Computed values

PBEsol ΔSCF on r2SCAN+rVV10 geometries run on clean Ru(0001) surface, surface Ru atom (bonded to 9 Ru, and to 2 C and Co of the adsorbate; 0.1 Å above the adsorbate-free surface's top heavy atom; one of 2 alike) beside intact adsorbed dicobalt hexacarbonyl tert-butylacetylene, surface concentration Γ = 0.63 nm⁻² (remark: its lab check passed, but had no case like this; partly dissociated, with a bond stretched by over 18%) finished: Ru 3d5/2 binding energy (referenced to the Fermi level, calibrated to one measured line) = 279.86 eV, EB(Ru 3d5/2) − EB(substrate Ru 3d5/2) = -0.14 eV
LAK on r2SCAN geometries run on amorphous indium gallium zinc oxide with an atomic ratio of In:Ga:Zn = 5:1:6, O atom (bonded to 4 In; 2.81 Å from the defect) at an O vacancy with one H 3.7 Å away (charge -1; as H on metal; the missing O was bonded to 2 In and 2 Zn; the metals nearest to the vacant site are Zn at 1.8 Å, In at 2.0 Å, Zn at 2.3 Å, In at 2.7 Å and In at 3.4 Å) (remark: such values missed their lab check; a learned potential made the glass; it may ionize in a larger cell; metals trap two of the electrons, and in HSE06 such forms are almost never as stable as charge +1) finished: ¹⁷O C_Q = 4.25 MHz
r²SCAN run on amorphous indium gallium zinc oxide with an atomic ratio of In:Ga:Zn = 2:1:3, Zn atom (bonded to 4 O; to 5 O without the defect; 2.49 Å from the defect) at an O vacancy holding one H (charge +1; as H on metal; the missing O was bonded to 2 In, 1 Ga and 1 Zn; nearest metals Ga at 1.7 Å, In at 2.2 Å, In at 2.5 Å, Zn at 2.5 Å and Ga at 3.2 Å) (remark: such values missed their lab check; a learned potential made the glass) finished: ⁶⁷Zn quadrupole coupling constant (C_Q) = 22.6 MHz, asymmetry parameter of the nuclear quadrupole interaction = 0.79
r2SCAN on r2SCAN+rVV10 geometries run on chlorine-passivated Si(100)-2×1 surface with a single Cl on every dimer atom, Ti atom (in I3Ti; bonded to 3 I, and to Cl of the surface) of reacted TiI4 (split into ClI3Ti (with Cl from the slab, with no bond to the surface) and I (on Si)), surface concentration Γ = 0.85 nm⁻² (remark: other products may be lower) finished: Bader atomic charge q(Ti) in the electronic ground state = 1.71 e
LDA run on Ca5Sn4O13 in Cmc21 (remark: not checked against measurements) finished: εs (at 0 K) = 15.2
LAK on r2SCAN geometries run on InGaZnO4 quenched into the amorphous state at 3 K ps⁻¹, O atom (neighbours Ga at 1.88 Å (which has 4 O), Ga at 1.92 Å (3 O), Ga at 1.96 Å (5 O); 5.45 Å from the defect) at an O vacancy holding one H (charge 0; as H on metal; the missing O was bonded to 1 In and 2 Ga; nearest metals Ga at 1.8 Å, Ga at 2.2 Å, In at 2.4 Å, In at 3.2 Å and In at 3.7 Å) (remark: a learned potential made the glass; it may ionize in a larger cell; this form is never the stable one in HSE06) finished: s-orbital spin population in the atom's PAW sphere = 0.010 electrons, on-site p spin magnetisation within the PAW radius = 0.058 electrons
r2SCAN+rVV10 run on Zn2SiO4 (amorphous), reaction Zn-O + H2 → Zn-H + H-O of one molecule with one Zn-O bond, representative Zn–O bond of 1.94 Å, attacked Zn 4-coordinated by O, leaving O bonded to 1 Si and 2 Zn at 101° and 134° to the bond, reactant complex with the molecule alongside (remark: a learned potential made the glass) finished: distance between the attacked Zn and the leaving O = 1.94 Å, distance of the molecule's attacking hydrogen atom from the attacked zinc atom = 2.70 Å, distance between the molecule's attacking and transferred hydrogen atoms = 0.74 Å, distance d(O–H) between the leaving and transferred atoms = 2.34 Å
r2SCAN+rVV10 run on N2O adsorbed on amorphous HfO2 with 6.7 F per nm², undissociated, 0.84 molecules/nm² (remark: one small patch, and a learned potential made the glass; the surface is metastable, as it has a lower form) finished: shortest O-Hf bond length between adsorbate and surface = 2.43 Å, largest change in nitrogen-oxygen bond length on adsorption = 0.015 Å, largest change in d(N–N) from the free to the adsorbed molecule = -0.010 Å
HSE06 run on alpha-quartz SiO2 in P3221, Bi on Si's site, charge 0, spin 1/2, about C1 symmetry, nucleus: Si with 4 O at 1.59 to 1.63 Å, 1.62 Å from the atom with the most spin (remark: the isotropic part lacks core polarization) finished: eigenvalue of A(²⁹Si) closest to zero = 6.38 MHz, ²⁹Si principal hyperfine coupling constant (intermediate in magnitude) = 9.92 MHz, largest-magnitude principal value of the ²⁹Si hyperfine tensor = 10.3 MHz
HSE06 on r2SCAN geometries run on germanium telluride in #160, polar rhombohedral, shear system (11-20)[-1101], other five stress components relaxed (remark: the structure may change to another form before the highest stress; on a coarse k-mesh that may miss the band edges) finished: Eg at the highest stress reached with r2SCAN = 0.54 eV
r2SCAN on HSE06 geometries run on corundum (alumina), (Zr(Al) + N(O)) complex, charge +1, spin 1/2, about C1 symmetry, nucleus: O with 3 Al at 1.85 to 2.01 Å and 1 Zr at 1.97 Å, 4.07 Å from the atom with the most spin (remark: in a test radical the isotropic part was over 25% off the all-electron value) finished: isotropic ¹⁷O hyperfine constant A_iso = -5.57 MHz, anisotropic ¹⁷O hyperfine coupling constant b (A∥ = a + 2b) = -3.77 MHz
r2SCAN with HSE06 band edges run on ordered In0.5Al0.5P in #115, O(P) (remark: such peaks were too low in GaN; this method missed its lab check on levels) finished: emission maximum assuming radiative electron capture by a center of charge +1 = 0.70 eV
r2SCAN on r2SCAN+rVV10 geometries run on bare Ir(111), C atom (in C2H5N; bonded to 3 H and N) of the adsorbed product of the step NMe2* → MeN=CH2* + H* (earlier: NMe2 is adsorbed alone), coverage 0.98 per nm² (remark: the product may have lower forms) finished: Bader atomic charge q(C) in the electronic ground state = 0.29 e, Bader atomic charge q(C) in the core-hole final state, hole charge counted = -0.80 e, adsorbate Bader electron gain in the core-hole state (overstates charge transfer) = 0.57
r2SCAN+rVV10 run on monoclinic arsenic telluride, Fe(i) (remark: this charge state isn't settled) finished: r_min(Fe–As), charge state q = +2 = 2.43 Å, r_min(Fe–As), charge state q = +1 = 2.39 Å, r_min(Fe–As), charge state q = 0 = 2.39 Å
r²SCAN run on interstitial H in amorphous In-Nb oxide (In:Nb = 5:1) (remark: a learned potential made the glass; not checked against measurements; the RPA puts such levels lower in energy; single trapped electrons weren't searched, and may be lower in hybrids; some of its traps are shallow in r2SCAN, and may ionise in a larger cell) finished: σ[ε(+1/-1)], site-to-site = 0.23 eV, site-to-site variation (standard deviation) of the +1/-1 level, after any energetically favourable hop at each charge = 0.21 eV
r2SCAN-D4//ωB97X-D3(BJ) run on reaction intermediate of In(CH3)Cl2 + Al(CH3)3 → In(CH3)2Cl + Al(CH3)2Cl (ligand exchange, gas phase), S = 0, new bonds formed and old bonds not yet broken (remark: not checked against measurements) finished: ΔH_298 with respect to the isolated reactants = -99.5 kJ/mol
r2SCAN with semicore states run on a-In2O3, In atom (bonded to 6 O at 2.11 to 2.35 Å) (the higher in coupling of 2 such), defect-free quenched configuration #5 (remark: such values missed their lab check, which had only other elements; a learned potential made the glass) finished: nuclear quadrupole interaction constant C_Q(¹¹⁵In) = 231 MHz
harmonic transition-state theory on rev-vdW-DF2 run on CH3OH* → CH2OH* + H* on Rh(111) precovered with 11.9 F/nm², periodic surface cell of 1.01 square nanometres (remark: this method missed its lab check on clean surfaces' barriers; the barrier may be too high, as the path starts above the reactants' lowest state; any barrier to entering the layer is left out; only an estimate, as no saddle converged) finished: log10 of the reactive sticking coefficient at 300 °C, neglecting site blocking by the layer = -5.2
r2SCAN ΔSCF on r2SCAN+rVV10 geometries run on a-Ta2O5 functionalized with OH at 4.7 groups/nm², C atom (in C4H10Al; bonded to 3 H and C; C-C 1.54 Å) of the adsorbed product of the step O-H* + AlEt3 → O-AlEt2* + C2H6, surface concentration Γ = 0.79 nm⁻² (remark: not checked against measurements; one small patch, and a learned potential made the glass; the surface is metastable, as it has a lower form; the product may have lower forms) finished: ΔEB(C 1s) relative to C bound to 3 H and C in the free Al(C2H5)3 molecule = -1.65 eV, initial-state effect on the C 1s BE shift relative to the C atom bonded to 3 H and C in AlEt3 vapor = -0.55 eV, final-state (screening) contribution to the C 1s binding-energy shift relative to C bonded to 3 H and C in gaseous AlEt3 = -1.10 eV
HSE06 run on vacant O site with 2 N occupying 2 adjacent O sites, near the amorphous HfO2/amorphous SiO2 interface, 0.3 Å into the a-HfO2 from interface 1 (remark: one site in one model; involves a charge at which two N have bonded as N2 or its anion; the defect moves or rebonds away from this site; includes a wider rearrangement of the stack; an unsure charge correction; this method missed its lab check) finished: (+4/0) charge transition level above the VBM of amorphous HfO2 = 2.19 eV
ωB97M-V/SMD//B3LYP-D4 run on cleavage of the Ti–O bond by aqueous F⁻ in the TiF3-OTi(OH)3 cluster model of TiO2, microsolvated by 3 extra waters, 1 mol/L etchant, metal binds the entering ligand first (remark: this method missed its lab check; includes the metal's uptake of water; the metal may hold too few waters; forms with a further bridge, which can be much lower, were left out) finished: Gibbs free energy change from the separated reactants to the product complex at 25 °C = -48.8 kJ/mol
harmonic transition-state theory on rev-vdW-DF2 run on reaction Pt(CH2CHCH2)2* → Pt(CH2CHCH2)* + CH2CHCH2* on Si-terminated PtSi(011) (axes b < a < c) precovered with 3.8 N(CH3)2 per nm², periodic surface cell of 1.58 square nanometres (remark: this method missed its lab check on clean surfaces' barriers; may be too fast, as any rise to the separated fragments isn't counted) finished: lg(k_fwd/s⁻¹) at 200 °C = 10.2, lg(k_fwd/s⁻¹) at 300 °C = 10.7, lg(k_fwd/s⁻¹) at 400 °C = 11.0, log10 of the reactive sticking coefficient at 300 °C, neglecting site blocking by the layer = 0.0
ωB97M-V//ωB97X-D3(BJ) run on gaseous RhClI2 (remark: a ground state's spin is unsure) finished: relative energy of the triplet state (singlet taken as zero) = 18.2 kJ/mol
r2SCAN with a full core hole run on amorphous ternary oxide containing gallium and zinc in a mole ratio of 2 to 1, O atom (neighbours Ga at 1.90 Å (which has 4 O), Ga at 1.91 Å (4 O), Zn at 1.97 Å (4 O), Zn at 2.14 Å (5 O)), quenched structure 6, no defects, broadening of 1 eV, energy axis shifted so the ZnO peak matches experiment (remark: not checked against measurements; a learned potential made the glass) finished: X-ray absorption cross-section σ at O K-edge peak 1 of 3 = 1.43 Mb, O K-edge XANES peak height (absolute cross section, 2nd of 3 peaks) = 0.95 Mb, peak absorption cross section σ_peak at the oxygen K edge (3rd peak out of 3) = 0.37 Mb